Simulation summary

When Ca3Co3(AsO4)4 [P21/c] is calculated with r2SCAN+U shifted to the HSE06 gap, the refractive index at 589 nm nearly normal to the bc plane is 1.77, the refractive index at 589 nm for light polarized along b is 1.79 and the refractive index at 6° from [001] at a wavelength of 589 nm is 1.80.